Calculated properties

With r2SCAN meta-GGA, we obtain for Mg₃AlHfTi₃N₈ [R3̄m] a total magnetic moment per atom of 0.00 Bohr magnetons per atom.
With r2SCAN meta-GGA, we obtain for Zr₄MoN₂ [I4/mmm] a heat of formation of -1.13 eV atom⁻¹.
Calculations on CsGa3S5 [P21/c] with r2SCAN+rVV10 yield a B0 of 24 GPa.
With r2SCAN meta-GGA, we obtain for the (010) surface of Sr2MnWO6 [P21/c] an ionization energy of 4.41 eV.
With PBEsol, with HSE06's band energies, we obtain for WMoTe₄ [P6̄m2] (carriers: holes) an acoustic-phonon share of the inverse hole mobility 1/μh (nearest 5%) of 0.00 % and a hole density-of-states effective mass (HSE06 bands) of 0.54 m₀.
With Meep, on r2SCAN, we obtain for Lu₂RhIr [Fm3̄m] (gap: HSE06) a mask-induced best-focus difference between two pitches of 6.6 nm and a photomask dense-line image contrast of 94.6 %.
Calculations on Sr₄Ga₁₀Sn₁₃(211) [I4̄3m] with GGA-PBEsol yield a γ_surf of 0.57 J m⁻².
Calculations on the (111) surface of Ta5VRe4 [P4/mmm] with GGA-PBEsol yield a γ_surf of 3.41 J m⁻².